Simulation summary

r²SCAN gives an O atom (bonded to 1 In, 1 Ga and 1 Zn; 3.32 Å from the defect) at interstitial H (charge -1; as H on metal; nearest metals In at 1.9 Å, In at 2.0 Å, In at 3.6 Å, In at 3.7 Å and In at 3.7 Å) in underdense amorphous InGaZnO₄ of density 5.53 g/cm³ (remark: not checked against measurements; a learned potential made the glass; usually not the lowest form at this charge; without the cell's charged background, about 0.2 eV higher per unit of positive charge; with the core hole its sign may differ) an initial-state O 1s binding-energy shift (relative to its element's mean in the defect-free film) of -0.17 eV and an initial-state O 1s binding-energy shift (relative to the same atom without the defect) of 0.01 eV.